1. AgCd2GaSe4 (0 1 0) surface (Cm): r2SCAN+rVV10 semilocal electron affinity 5.11 eV, semilocal ionisation energy 5.27 eV
2. Bi2Ge2Se5 (P-3m1), (0001) surface: r2SCAN+rVV10 (remark: the crystal distorts in a learned potential) semilocal electron affinity 4.77 eV, semilocal ionisation energy 5.20 eV
3. MgZn4Te5 (P3m1), (10-10) surface: r2SCAN+rVV10 semilocal electron affinity 3.63 eV, semilocal ionisation energy 5.46 eV
4. AgW2SbO8 (C2/m), (010) surface: r2SCAN+rVV10 semilocal electron affinity 3.58 eV, semilocal ionisation energy 5.87 eV